Calculated properties

MgNiH2 in P4/mmm
functional: r²SCAN
magnetic moment: 0.00 μB per atom

La2Er2Mg2InAl in Fmm2
functional: r²SCAN
remark: 4f moments left out
magnetic moment: 0.00 μB per atom

Fe6InSn in P-6m2
functional: r²SCAN
magnetic moment: 1.96 μB per atom

cubic Ti₃MnN₄ in No. 221
functional: GGA-PBEsol
magnetic moment: 0.36 μB per atom